Task: estimate the r²SCAN+rVV10 result for the (203) surface of CsSnTe2 (P4/nmm) (remark: perhaps lowered by a distortion).
Answer: surface energy σ 0.17 J/m²

Task: estimate the r2SCAN meta-GGA result for the (10-11) facet of Zr-Sn compound ZrSn₂ (P6₂22).
Answer: surface energy σ 1.09 J/m²

Q: What does r2SCAN meta-GGA give for the (10-2) facet of magnesium aluminum tin nitride MgAl₃SnN₅ (P2₁) (remark: may be polar)?
A: The surface energy σ is 2.08 J/m².

Q: What does r²SCAN+rVV10 give for the (001) facet of In₂CsSbSe₂ (P-4m2)?
A: The surface energy σ is 0.35 J/m².

Task: estimate the r2SCAN meta-GGA result for the (101) surface of Ta2Co2GeSi (P-4m2) (no spin) (remark: may be polar).
Answer: surface energy σ 2.65 J/m²

Task: estimate the r²SCAN+rVV10 result for the (10-14) facet of Pt₂SbP₇F₂₄ (R3m).
Answer: surface energy σ 0.13 J/m²

Q: What does r2SCAN meta-GGA give for the (301) facet of iron nickel antimonide FeNiSb₆ (Pn-3) (without spin polarization)?
A: The surface energy σ is 0.91 J/m².

Q: What does r2SCAN meta-GGA give for the (10-17) facet of hafnium nitride Hf₂N (R-3m)?
A: The surface energy σ is 1.99 J/m².

Q: What does r²SCAN+U+rVV10 give for the (110) facet of copper rhenium oxide CuReO₄ (Fd-3m)?
A: The surface energy σ is 0.33 J/m².

Task: estimate the r2SCAN meta-GGA result for the (100) facet of Ge₃Sb₄O₁₂ (I-43d).
Answer: surface energy σ 0.83 J/m²

Q: What does r2SCAN meta-GGA give for the (11-20) facet of WSnNaRb₄O₃F₉ (R3m)?
A: The surface energy σ is 0.40 J/m².

Task: estimate the r2SCAN meta-GGA result for the (01-13) facet of ruthenium boride Ru₂B (P-3m1).
Answer: surface energy σ 1.76 J/m²

Q: What does r2SCAN meta-GGA give for the (100) facet of Si₃CO₄ (Cmcm)?
A: The surface energy σ is 1.24 J/m².

Task: estimate the r2SCAN meta-GGA result for the (010) facet of orthorhombic WSnO₄ (remark: may be polar).
Answer: surface energy σ 1.99 J/m²

Task: estimate the r2SCAN meta-GGA result for the (120) surface of RhSnCl5 (P212121).
Answer: surface energy σ 0.02 J/m²

Task: estimate the DFT (PBEsol) result for the (110) facet of CsCl-type InRh.
Answer: surface energy σ 1.25 J/m²